Simulation summary

crystal; space group; case; functional; remark; ΔE_sub [eV]
MgO; Fm-3m; Cl substituting for O, 1 in 16; r2SCAN meta-GGA; doubtful: it includes the strain energy of another functional's geometry; 8.30